Q: What does ωB97X-D3(BJ) give for gaseous PF5⁻ (doublet, anion of: phosphorus pentafluoride)?
A: The center-to-ligand d_min(P–F) is 1.608 Å, the max. central atom-ligand distance d(P-F) is 1.668 Å, the min ∠F-P-F is 90 deg and the largest angle subtended at P by two F atoms is 178 deg.